Simulation summary

At the r²SCAN+U level, trigonal FeGeIrO6 in P-31c, no. 163 shows an average Bader volume per Fe atom of 7.9 Å3, an average Bader volume per Ge atom of 6.0 Å3, an average Bader volume per Ir atom of 11.2 Å3 and an average Bader volume per O atom of 11.1 Å3. At the r2SCAN level, tetragonal La2Mg17Ru4 in I-42m, no. 121 shows an average Bader volume per La atom of 24.2 Å3, an average Bader volume per Mg atom of 11.2 Å3 and an average Bader volume per Ru atom of 63.2 Å3. At the r2SCAN level, AgZnGa in C2/m shows an average Bader volume per Ag atom of 18.6 Å3, an average Bader volume per Zn atom of 14.7 Å3 and an average Bader volume per Ga atom of 18.2 Å3. At the r2SCAN level, hexagonal LaAu2Zn3 in P6/mmm, no. 191 shows an average Bader volume per La atom of 22.4 Å3, an average Bader volume per Au atom of 22.2 Å3 and an average Bader volume per Zn atom of 16.0 Å3. At the r2SCAN level, hexagonal Sc3Zr3RuBi2 in P-62m, no. 189 shows an average Bader volume per Sc atom of 12.5 Å3, an average Bader volume per Zr atom of 20.6 Å3, an average Bader volume per Ru atom of 32.2 Å3 and an average Bader volume per Bi atom of 35.2 Å3. According to r2SCAN, orthorhombic CuAsS2 in Pna2_1, no. 33 has an average Bader volume per Cu atom of 13.4 Å3, an average Bader volume per As atom of 22.1 Å3 and an average Bader volume per S atom of 24.6 Å3. At the r²SCAN+U level, rhombohedral Mn2HfSnO6 in R3, no. 146 shows an average Bader volume per Mn atom of 10.5 Å3, an average Bader volume per Hf atom of 10.0 Å3, an average Bader volume per Sn atom of 9.9 Å3 and an average Bader volume per O atom of 13.1 Å3. According to r2SCAN, Nb3Mn4Al in P4/mmm has an average Bader volume per Nb atom of 15.1 Å3, an average Bader volume per Mn atom of 14.8 Å3 and an average Bader volume per Al atom of 13.4 Å3. At the r²SCAN+rVV10 level, TaSeS in P-3m1 shows an average Bader volume per Ta atom of 13.3 Å3, an average Bader volume per Se atom of 26.1 Å3 and an average Bader volume per S atom of 23.3 Å3. At the r²SCAN+rVV10 level, monoclinic KCeSiS4 in P2_1/m, no. 11 shows an average Bader volume per K atom of 21.3 Å3, an average Bader volume per Ce atom of 20.1 Å3, an average Bader volume per Si atom of 5.4 Å3 and an average Bader volume per S atom of 32.0 Å3. According to r2SCAN, hexagonal Ni5Zn in P-62m, no. 189 has an average Bader volume per Ni atom of 10.9 Å3 and an average Bader volume per Zn atom of 10.4 Å3. At the r2SCAN level, orthorhombic NbCrB3 in Cmcm, no. 63 shows an average Bader volume per Nb atom of 11.0 Å3, an average Bader volume per Cr atom of 9.4 Å3 and an average Bader volume per B atom of 8.3 Å3.